DFT results

compound & space group & method & remark & resistivity from phonons at 300 K (in the basal plane) [μΩ cm] & resistivity from phonons at 300 K (along c) [μΩ cm] & electron-phonon coupling constant λ & electrons' mean free path at 300 K [nm] \\
\hline
SrPtAl2 & R3m & DFT-r2SCAN & - & 19.74 & 46.22 & 0.517 & 7.878 \\
MoSiSb & I4mm & DFT-r2SCAN & - & 25.72 & 16.36 & 0.682 & 5.246 \\
Y3Sb2S & P-3m1 & DFT-r2SCAN & - & 33.91 & 61.89 & 0.325 & 7.497 \\
TaWN2 & P-6 & DFT-PBEsol & doubtful & 145.8 & 57.02 & 1.488 & 1.379 \\